Computed values

K2Tl4O7 (P-31m) / r²SCAN shifted to the HSE06 gap / computed onset above band gap: 0.21 eV / onset of direct absorption at 10 per μm: 2.28 eV / direct absorption at 589 nm: 8.9 per μm / efficiency of an ideal solar cell 0.5 μm thick by direct absorption: 26.8 %
Pd2Ag13 (P-1, no. 2) / r2SCAN / mean Bader basin volume (Pd): 17.4 Å³ / mean Bader basin volume (Ag): 16.8 Å³
Li3V2(HPO4)2(PO4)2 (P1, no. 1) / r²SCAN+U shifted to the HSE06 gap / refractive index at long wavelengths: 1.82 / electronic permittivity: 3.32 / refractive index at 589 nm: 1.47 / birefringence at long wavelengths: 0.160 / birefringence at 589 nm: 0.764 / onset of direct absorption at 1 per μm: 1.84 eV
V4GeSiN2 (P-6m2, no. 187) / r2SCAN / density: 5.96 g/cm³
Zr6SnO2F22 (P63mc, no. 186) / r2SCAN / r2SCAN gap without the coupling: 5.17 eV
BeMnGa4Se8 (P-4, no. 81) / r2SCAN / formation energy: -0.77 eV/atom
TiBr2Cl (Amm2, no. 38) / r²SCAN+U+rVV10 / distance to the next valence band of its spin: 0.00 eV
BaCu2In3 (P6/mmm, no. 191) / r2SCAN / interband ε2 (3 eV): 10 / interband ε2 (5 eV): 5.2
LaPt2Si2 (P4/nmm, no. 129) / r2SCAN / reflectance (450 nm): 39 % / reflectance (550 nm): 42 % / reflectance (633 nm): 48 % / reflectance (650 nm): 48 %
FeRh3Ir (P21/m, no. 11) / r2SCAN / sizes of spin moments (with spin-orbit coupling, Fe): 3.29 μB
Cs2LiRuCl6 (P-3m1, no. 164) / r²SCAN+rVV10 / net magnetic moment: 0.00 μB/atom
SrCa3Zn (Cm) / r2SCAN / shear modulus: 10.2 GPa / Young's modulus: 26.1 GPa / Poisson ratio: 0.27 / density: 2.36 g/cm³ / hydrostatic bulk modulus: 19.3 GPa / universal anisotropy index: 0.58
Fe4Ni3Pd (Pmma) / r2SCAN / magnetisation: 1.73 T / spin polarisation at Fermi level: -56 %
NpBrCl2 (Cc, no. 9) / r²SCAN+rVV10 / nearest neighbours (Np–Cl): 2.72 Å / nearest neighbours (Np–Br): 2.90 Å
Hf2Cu3Au (P4mm, no. 99) / r2SCAN / mean Bader basin volume (Hf): 14.1 Å³ / mean Bader basin volume (Cu): 15.1 Å³ / mean Bader basin volume (Au): 21.3 Å³
Cs2Bi2ZnSe5 (Pnma, no. 62) / r²SCAN+rVV10 / mean Bader charge (Cs): 0.79 e / mean Bader charge (Bi): 1.18 e / mean Bader charge (Zn): 0.78 e / mean Bader charge (Se): -0.94 e